Simulation summary

We ran CAM-B3LYP on In2Al3P2Sb3 (R3m) (at 1 GPa) and found that its theoretical band gap E_g is 3.0 eV.
When FeMnNi intermetallic (I4mm) (at the lattice parameters of FePdNi) is calculated with DFT (PBEsol) (remark: without LO-TO splitting), the top zone-centre optical mode is 251 1/cm.
We ran optB88-vdW on BeHg3S4 (P-43m) and found that its heat of formation is -0.4 eV atom⁻¹.
We ran HSE06 hybrid DFT on Ga4AlN2As3 (R3m) and found that its V/N is 18 A^3/atom.
We ran MACE-MPA-0 (machine-learned potential) on Zr2Pt2GaAl (P-6m2) and found that its V/N is 18 A^3/atom.
We ran RPA@r2SCAN on scandium aluminum nitride (ScAlN2) (C2/m) and found that its heat of formation is -1.6 eV atom⁻¹.
When CoCuAl2 (Fm-3m) (on the lattice of IrCuAl2) is calculated with r2SCAN meta-GGA, the average nearest-neighbor distance is 2.586 Å and the average nearest-neighbor distance at the 8-coordinate Co site is 2.586 Å.
We ran DFT (PBEsol) on InAl2NAs2 (Imm2) (-0.75% biaxial strain in the (100) plane) (remark: doubtful: the gap is so narrow that the bands may be crossed or inverted) and found that its theoretical smallest direct gap is 0.150 eV.
We ran r2SCAN meta-GGA on ZnAl2SnAs4 (I-42m) (remark: without LO-TO splitting) and found that its top zone-centre optical mode is 361 1/cm.
We ran r2SCAN meta-GGA on D022 tantalum trialuminide and found that its N(E) within ~0.4 eV of E_F is 0.161 states/eV per atom.
When CsCaH2F (P4/mmm) is calculated with r2SCAN+D3(BJ)-ATM, the static k value is 8.
We ran r2SCAN meta-GGA on In2AlGaAs2Sb2 (Pm) (+3% isotropic strain within the (001) plane) and found that its a-axis lattice constant is 6.298 Å, its length of lattice vector b is 4.452 Å, its cell length c is 8.533 Å, its ρ_calc is 4.996 g cm⁻³, its average nearest-neighbor distance is 2.607 Å and its d_min(In–first shell) is 2.698 Å.
When gallium(III) telluride (Ga2Te3) (Cc) is calculated with r2SCAN meta-GGA, the average distance from the Te site to the atoms in its nearest-neighbour shell is 2.648 Å.
We ran DFT-LDA on ZrPt3B (Pm-3m) and found that its theoretical band gap E_g is 0.0 eV.
We ran HSE12s on CaLa3 intermetallic (P-6m2) (at the lattice parameters of CaY3) and found that its theoretical band gap E_g is 0.0 eV.
We ran r2SCAN meta-GGA on Cs2RbRhF6 (R-3) (+2.25% shear strain between [11-20] and [0001]) (remark: doubtful: this method may have relaxed the cell to another structure than the given one) and found that its lowest optical-branch frequency at the BZ center (negative for an imaginary mode) is 21.61 1/cm and its average ε_∞ is 2.410.